Computed values

HSE06 on r2SCAN geometries predicts that AlN (space group P63mc) doped with 1.3×10²¹ cm⁻³ O (2.78% of the N sublattice) (periodically repeated neutral dopants, lattice constants fixed at the undoped r2SCAN values, no SOC) (remark: not checked against measurements) has a n/ND of 1 and a theoretical bandgap of the undoped material of 5.582 eV. TASK on r2SCAN geometries predicts that MgZnO2 (Pmc21) with F on 1.56% of the O sites (6.6×10²⁰ cm⁻³) (ordered alloy, periodic array of neutral dopants, site beside 2 Mg and 2 Zn, at the undoped r2SCAN lattice, site symmetry m, no spin-orbit coupling) (remark: not checked against measurements; another form is close in energy, and other methods may prefer it) has a n/ND of 1. r2SCAN meta-GGA gives InGaZnO4 (R3m) with Sb on 25% of the Zn sites (3.1×10²¹ cm⁻³) (crystal with Ga and Zn in separate layers, periodic array of neutral dopants, at the undoped r2SCAN lattice, site symmetry 1, no spin-orbit coupling) (remark: not checked against measurements; the host is distorted throughout the cell; another form is close in energy, and other methods may prefer it; one dopant per cell can't show mixed charge states) a n/ND of 1. r2SCAN meta-GGA gives hexagonal ZnO (P63mc) in which H substitutes for 1.39% of the O (dopant concentration 5.9×10²⁰ cm⁻³) (periodically repeated neutral dopants, lattice constants fixed at the undoped r2SCAN values, no SOC) (remark: not checked against measurements) a n/ND of 1. TASK on r2SCAN geometries gives hexagonal ZnO (P63mc) with V substituting for 2.78% of the Zn atoms (1.2×10²¹ cm⁻³) (periodically repeated neutral dopants, lattice constants fixed at the undoped r2SCAN values, no SOC) (remark: not checked against measurements; one dopant per cell can't show mixed charge states) a n/ND of 1. LAK on r2SCAN geometries predicts that Al_Zn-doped MgZnO2 (Pmc21) at 12.5% site fraction, 2.6×10²¹ Al/cm³ (ordered alloy, periodically repeated neutral dopants, lattice constants fixed at the undoped r2SCAN values, no SOC) (remark: not checked against measurements) has a n/ND of 1. TASK on r2SCAN geometries gives R3m-structured InGaZnO4 with 4.9×10²⁰ Hf atoms per cubic centimeter in place of 4% of its Zn atoms (periodically doped crystal, Ga and Zn segregated by layer, neutral dopants, cell held at the pristine r2SCAN size and shape, no spin-orbit interaction) (remark: not checked against measurements) a n/ND of 2. TASK on r2SCAN geometries predicts that Sb-doped Zn2SnO4 (P4122), 25% Sb_Sn, 3.1×10²¹ cm⁻³ (periodically repeated neutral dopants, lattice constants fixed at the undoped r2SCAN values, no SOC) (remark: not checked against measurements) has a n/ND of 1. r2SCAN meta-GGA predicts that cubic ZnS (F-43m) with I on 6.25% of the S sites (1.6×10²¹ cm⁻³) (periodic array of neutral dopants, at the undoped r2SCAN lattice, no spin-orbit coupling) (remark: not checked against measurements) has a n/ND of 1. r2SCAN meta-GGA predicts that monoclinic β-Ga2O3 (C2/m) with 4.17% of the Ga atoms replaced by Ta (1.6×10²¹ cm⁻³) (dopants: neutral and periodic, site neighbors: 6 O, lattice: undoped r2SCAN, site symmetry: m, SOC: off) (remark: not checked against measurements; one dopant per cell can't show mixed charge states) has a n/ND of 1. TASK on r2SCAN geometries gives In_Mg-doped MgZnO2 (Pmc21) at 12.5% site fraction, 2.6×10²¹ In/cm³ (ordered alloy, periodically repeated neutral dopants, lattice constants fixed at the undoped r2SCAN values, no SOC) (remark: not checked against measurements) a n/ND of 1. TASK on r2SCAN geometries gives S-substituted 3C-SiC (F-43m) at a doping level of 1.5×10²¹ atoms/cm³ (3.12% of C lattice positions) (periodically repeated neutral dopants, lattice constants fixed at the undoped r2SCAN values, no SOC) (remark: not checked against measurements) a n/ND of 2. r2SCAN meta-GGA predicts that Sb-doped diamond (Fd-3m) with [Sb] = 5.5×10²¹ cm⁻³ (3.12 at.% on C sites) (periodically repeated neutral dopants, lattice constants fixed at the undoped r2SCAN values, no SOC) (remark: not checked against measurements) has a n/ND of 1. r2SCAN meta-GGA gives cubic BN (F-43m) with a 6.25% Sn fraction on the B sublattice (5.3×10²¹ cm⁻³) (periodically repeated neutral dopants, lattice constants fixed at the undoped r2SCAN values, no SOC) (remark: not checked against measurements) a n/ND of 1. TASK on r2SCAN geometries gives hexagonal GaN (P63mc) in which Hf substitutes for 1.39% of the Ga (dopant concentration 6.1×10²⁰ cm⁻³) (periodically repeated neutral dopants, lattice constants fixed at the undoped r2SCAN values, no SOC) (remark: not checked against measurements) a n/ND of 1. TASK on r2SCAN geometries predicts that α-Ga2O3 (R-3c) with Zr on 1.56% of the Ga sites (6.5×10²⁰ cm⁻³) (periodic array of neutral dopants, at the undoped r2SCAN lattice, no spin-orbit coupling) (remark: not checked against measurements) has a n/ND of 1. TASK on r2SCAN geometries predicts that In_Mg-doped MgZnO2 (Pmc21) at 6.25% site fraction, 1.3×10²¹ In/cm³ (ordered alloy, periodically repeated neutral dopants, lattice constants fixed at the undoped r2SCAN values, no SOC) (remark: not checked against measurements) has a n/ND of 1. r2SCAN meta-GGA predicts that GaP:Sn (F-43m, [Sn] = 1.5×10²¹ cm⁻³, 6.25% of the Ga sublattice) (periodically repeated neutral dopants, lattice constants fixed at the undoped r2SCAN values, no SOC) (remark: not checked against measurements) has a n/ND of 1.